Calculated properties

With revPBE, we obtain for Cu2ZnZrS4 in I-4 (remark: doubtful) a mh* (harmonic average over directions) of 1.605 m0.
Calculations on AlHO₂ in Pnma (in the unit cell of HGaO₂) with GGA-PBEsol yield a mh* (harmonic average over directions) of 3.396 m0.
With GGA-PBE, we obtain for Li₂O₆TiW in R3 a mh* (harmonic average over directions) of 1.945 m0.
With TPSS, we obtain for Cd2Zn3Se3Te2 in R3m (remark: doubtful: the gap is so narrow that the bands may be inverted) a mh* (harmonic average over directions) of 0.210 m0.
With DFT-LDA, we obtain for H₂O₄S in P2₁2₁2₁ (remark: doubtful) a mh* (harmonic average over directions) of 4.867 m0.
With WC, we obtain for BrI₂Rb₃ in P3̄m1 a mh* (harmonic average over directions) of 1.305 m0.
With GGA-PBEsol, we obtain for GeHf₂O₈Sn in Cmm2 a mh* (harmonic average over directions) of 1.776 m0.
With revPBE, we obtain for Hf₄S₇Se in P3m1 (-2.25% biaxial strain in (0001), no Poisson relaxation) a mh* (harmonic average over directions) of 0.322 m0.
Calculations on In2Ga2SSe3 in P3m1 with optB88-vdW yield a mh* (harmonic average over directions) of 0.122 m0.
With PBEsol+D3(BJ), we obtain for Ga5AlN6 in P3m1 (-1.5% biaxial strain in the (0001) plane, other dimensions held) a mh* (harmonic average over directions) of 0.519 m0.
With DFT-LDA, we obtain for HfPtSn in F-43m (on the lattice of TiPtSn) a mh* (harmonic average over directions) of 0.412 m0.
With r2SCAN+D4, we obtain for rocksalt CaTe in Fm3̄m (under 0.5 GPa pressure) a mh* (harmonic average over directions) of 0.344 m0.
With PBE+D3(BJ), we obtain for In2Ga6Se5S3 in P3m1 (-0.8% uniaxial strain along [11-20]) a mh* (harmonic average over directions) of 0.277 m0, a strain-induced change in total energy of 0.432 meV atom⁻¹ and a uniaxial stress σ (positive in tension) of -0.660 GPa.
Calculations on In2AlGaSSe3 in P3m1 with PBE+D3(BJ) yield a mh* (harmonic average over directions) of 0.248 m0.
Calculations on SSeZn₂ in P3m1 (under biaxial strain of -1% in the (0001) plane) with mBJ yield a mh* (harmonic average over directions) of 0.586 m0.
Calculations on Ba₂O₆TiZr in P4/mmm (under biaxial strain of -0.75% in the (001) plane) with GGA-PBE (remark: doubtful) yield a mh* (harmonic average over directions) of 1.250 m0.